We ran r²SCAN+U on Sr2VMoO6 (I4/mmm) and found that its mass density is 5.68 g/cm³.
When FeRhF (P2/m) is calculated with r2SCAN (remark: elastically unstable), the mass density is 7.99 g/cm³.